SevenNet-l3i5 (machine-learned potential) predicts that rhombohedral IrCe6O12 (space group R-3, rhombohedral) has an elastic constant C44 of 56.51 GPa, a Poisson's ratio (Hill average) of 0.336, a longitudinal speed of sound in a polycrystal of 5.468 km/s, a transverse speed of sound in a polycrystal of 2.719 km/s and an elastic Debye temperature of 370.1 K.
PET-OMat-S (machine-learned potential) gives TiV2N (space group P4/nmm) (on the lattice of ZrV2N) an elastic constant C44 of 48.98 GPa, a Poisson's ratio (Hill average) of 0.313, a longitudinal speed of sound in a polycrystal of 6.408 km/s, a transverse speed of sound in a polycrystal of 3.343 km/s and an elastic Debye temperature of 471.6 K.
MACE-MPA-0 (machine-learned potential) predicts that trigonal Sn5Ge10Si (space group P3m1, trigonal) has an elastic constant C44 of 21.20 GPa, a Poisson's ratio (Hill average) of 0.315, a Vickers hardness (empirical estimate) of 3.746 GPa, a longitudinal speed of sound in a polycrystal of 4.183 km/s, a transverse speed of sound in a polycrystal of 2.176 km/s and an elastic Debye temperature of 242.6 K.
EAM (force field) predicts that tetragonal AlAg8 (space group I4/mmm, tetragonal) has an elastic constant C44 of 44.56 GPa, a Poisson's ratio (Hill average) of 0.364, a longitudinal speed of sound in a polycrystal of 3.802 km/s, a transverse speed of sound in a polycrystal of 1.757 km/s and an elastic Debye temperature of 229.2 K.
MACE-MPA-0 (machine-learned potential) predicts that trigonal Zr6C (space group P-31m, trigonal) has an elastic constant C44 of 28.57 GPa, a Poisson's ratio (Hill average) of 0.348, a longitudinal speed of sound in a polycrystal of 4.665 km/s, a transverse speed of sound in a polycrystal of 2.253 km/s and an elastic Debye temperature of 273.9 K.
PET-OMat-S (machine-learned potential) gives tetragonal Ga2Al4IrCe (space group P4/mmm, tetragonal) an elastic constant C44 of 60.11 GPa, a Poisson's ratio (Hill average) of 0.252, a longitudinal speed of sound in a polycrystal of 4.979 km/s, a transverse speed of sound in a polycrystal of 2.866 km/s and an elastic Debye temperature of 356.7 K.
r2SCAN meta-GGA predicts that Ca3Cu3As2Sb (space group P-62m) has an elastic constant C44 of 55.03 GPa, a Poisson's ratio (Hill average) of 0.236, a longitudinal speed of sound in a polycrystal of 4.876 km/s, a transverse speed of sound in a polycrystal of 2.868 km/s and an elastic Debye temperature of 349.6 K.
PET-OMat-S (machine-learned potential) gives trigonal MoNb4Si3C8 (space group P3m1, trigonal) an elastic constant C44 of 27.17 GPa, a Poisson's ratio (Hill average) of 0.363, a longitudinal speed of sound in a polycrystal of 7.051 km/s, a transverse speed of sound in a polycrystal of 3.272 km/s and an elastic Debye temperature of 469.5 K.